{"compound": "hexagonal LaPt5", "space_group": "P6/mmm", "method": "DFT-r2SCAN", "formation energy [eV per atom]": -0.82}